Calculated properties

According to DFT-r2SCAN, orthorhombic In2NbTi3 [No. 65] has a number of electrons in occupied 3d states per Ti atom of 2.9, a band center ε_3d − EF of occupied Ti states of -1.26 eV, a number of electrons in occupied 4d states per Nb atom of 4.5, a band center ε_4d − EF of occupied Nb states of -1.37 eV, a number of electrons in occupied 5s states per In atom of 1.1 and a band center ε_5s − EF of occupied In states of -6.15 eV.

At the DFT-r2SCAN level, monoclinic PdSr3Zn3 [No. 12] shows a number of electrons in occupied 4d states per Pd atom of 9.7, a band center ε_4d − EF of occupied Pd states of -3.00 eV, a number of electrons in occupied 3d states per Zn atom of 10 and a band center ε_3d − EF of occupied Zn states of -7.34 eV.

At the r2SCAN+rVV10 level, Rb3Bi2PuS6 [C2/m] shows a number of electrons in occupied 5f states per Pu atom of 5.3, a VBM-referenced center of mass of the occupied Pu 5f partial DOS of -0.56 eV, a number of electrons in occupied 3p states per S atom of 4.8 and a VBM-referenced center of mass of the occupied S 3p partial DOS of -2.73 eV.

According to r2SCAN+rVV10, C12H15ClO3 [P-1] has a number of electrons in occupied 3p states per Cl atom of 5.2 and a VBM-referenced center of mass of the occupied Cl 3p partial DOS of -2.27 eV.

According to r2SCAN+rVV10, triclinic C14H17N3S [No. 2] has a number of electrons in occupied 3p states per S atom of 4.4 and a VBM-referenced center of mass of the occupied S 3p partial DOS of -1.57 eV.

According to DFT-r2SCAN, triclinic FLa3Mo4O16 [No. 2] has a number of electrons in occupied 2p states per O atom of 4.7, a VBM-referenced center of mass of the occupied O 2p partial DOS of -1.84 eV, a number of electrons in occupied 2p states per F atom of 5.5 and a VBM-referenced center of mass of the occupied F 2p partial DOS of -2.90 eV.

According to DFT-r2SCAN, La2Ag3Au2 [C2/m] has a number of electrons in occupied 5d states per Au atom of 9.6 and a band center ε_5d − EF of occupied Au states of -4.92 eV.

At the DFT-r2SCAN level, orthorhombic CuScSi2 [No. 63] shows a number of electrons in occupied 3d states per Sc atom of 2.0, a band center ε_3d − EF of occupied Sc states of -2.54 eV, a number of electrons in occupied 3d states per Cu atom of 9.7, a band center ε_3d − EF of occupied Cu states of -4.89 eV, a number of electrons in occupied 3p states per Si atom of 3.1 and a band center ε_3p − EF of occupied Si states of -4.56 eV.